Calculated properties

Task: estimate the r2SCAN with the gap of HSE06, with independent particles result for Ca3FeRhO6 (R-3c).
Answer: extinction coefficient k of the film at 193 nm 0.80 and index of refraction of the film at 193 nm 2.90

Task: estimate the r2SCAN, with independent particles result for LaPd$_{2}$Ga (Pnma).
Answer: extinction coefficient k of the film at 193 nm 1.85 and index of refraction of the film at 193 nm 1.31